[r²SCAN with HSE06 band edges] rocksalt yttrium(III) nitride, N interstitial, in the growth that favours it most: defect formation energy E^f for a mid-gap Fermi level = 3.44 eV
[r²SCAN+rVV10 with HSE06 band edges] monoclinic AgMg₂InSe₄ (Cm, No. 8), In antisite on the Mg site, site 2a at 0.23 0 0.58, in the growth that favours it most: defect formation energy E^f for a mid-gap Fermi level = 0.02 eV
[r²SCAN+rVV10 with HSE06 band edges] MgCdSn2As4 (I-4), Al on Mg's site, in the growth that favours it most (remark: further charges may be stable): defect formation energy E^f for a mid-gap Fermi level = 0.03 eV
[r²SCAN+rVV10 with HSE06 band edges] 3R-tungsten(IV) sulfide (R3m, No. 160), S antisite on the W site, in the growth that favours it most: defect formation energy E^f for a mid-gap Fermi level = 3.22 eV
[r²SCAN with HSE06 band edges] tetragonal Zn₃P₂S₈ (P-4n2, No. 118), S antisite on the Zn site, site 4h at 0 0.5 0.02, in the growth that favours it most (remark: further charges may be stable): defect formation energy E^f for a mid-gap Fermi level = 1.08 eV
[r²SCAN+rVV10 with HSE06 band edges] Zn2TeSe (I-42d), Te vacancy, in the growth that favours it most: defect formation energy E^f for a mid-gap Fermi level = 2.34 eV
[r²SCAN with HSE06 band edges] cubic Y₃Cu₃Sb₄ (I-43d, No. 220), Sn substituting for Sb, in the growth that favours it most: defect formation energy E^f for a mid-gap Fermi level = 0.89 eV
[r²SCAN+rVV10 with HSE06 band edges] GeSb2Te4 (R3m), Sb vacancy, site 3a at 0 0 0.24, in the growth that favours it most (remark: Its formation energy is below zero at every Fermi level, so either the crystal takes up this defect in bulk, or a competing phase that would limit it isn't listed): defect formation energy E^f for a mid-gap Fermi level = -1.30 eV
[r²SCAN with HSE06 band edges] La4SiO8 (Pnma), C on O's site, site 4c at 0.34 0.25 0.76, in the growth that favours it most (remark: further charges may be stable): defect formation energy E^f for a mid-gap Fermi level = 3.28 eV
[r²SCAN with HSE06 band edges] monoclinic La₂ZnPtO₆ (P2₁/c, No. 14), Pt antisite on the Zn site, in the growth that favours it most (remark: further charges may be stable): defect formation energy E^f for a mid-gap Fermi level = 1.60 eV
[r²SCAN with HSE06 band edges] monoclinic LuY₃O₆ (C2, No. 5), vacancy on the Y sublattice, site 4c at 0.0 0.28 0.25, in the growth that favours it most: defect formation energy E^f for a mid-gap Fermi level = 2.67 eV
[r²SCAN+rVV10 with HSE06 band edges] rock-salt LaP (Fm-3m), interstitial La, in the growth that favours it most (remark: further charges may be stable): defect formation energy E^f for a mid-gap Fermi level = 1.33 eV